DFT results

crystal; system; functional; remark; result
subsurface F interstitial in NiAl(110) (Al/Ni termination); 5.7 F/nm² adlayer (4 per cell), weakest-bound atom placed in its most stable position at most 2.15 Å beneath the surface, all others adsorbed; BEEF-vdW on rescaled rev-vdW-DF2 geometries; the same calculation in rev-vdW-DF2 missed its lab check on pure metals; ΔE relative to on-surface F 2.02 eV
the reaction TiCpCl3(g) + SiCl4(g) + 4 H2(g) → TiSi(s) + CpH(g) + 7 HCl(g); -; optB88-vdW//rev-vdW-DF2; this method missed its lab check, putting depositions too far uphill; "ΔEel for the reaction 6.74 eV; Gibbs free energy of reaction at 200 °C and 1 bar partial pressure of each gas 5.23 eV; Gibbs free energy of reaction at 300 °C and 1 bar partial pressure of each gas 4.90 eV; Gibbs free energy of reaction at 400 °C and 1 bar partial pressure of each gas 4.59 eV"
GaAs; Si–vacancy defect pair (Si(As)–V(Ga)), charge -1, spin 1/2, about Cs symmetry, nucleus: As with 4 Ga at 2.45 to 2.47 Å, 4.0 Å from the atom with the most spin; PBEsol on HSE06 geometries; "this charge is never the stable one; not a gapped ground state in this method; the isotropic part lacks core polarization; in a test radical the isotropic part was over 25% off the all-electron value"; "⁷⁵As isotropic hfcc 23.7 MHz; ⁷⁵As dipolar hyperfine coupling A_dip (A∥ = A_iso + 2A_dip) 8.74 MHz"
amorphous InGaZnO_x (In/Ga/Zn molar ratio 2/3/1); "O atom (bonded to 3 In and 1 Zn; 2.73 Å from the defect) at an O vacancy with one H 6.0 Å away (charge -1; as H on metal; the missing O was bonded to 1 In and 2 Ga; the metals nearest to the vacant site are In at 2.0 Å, Zn at 2.3 Å, Ga at 2.5 Å, Ga at 3.0 Å and In at 3.1 Å)"; HSE06 on r2SCAN geometries; "such values missed their lab check; a learned potential made the glass; it may ionize in a larger cell; metals trap two of the electrons, and in HSE06 such forms are almost never as stable as charge +1"; ¹⁷O quadrupolar coupling constant C_Q -2.04 MHz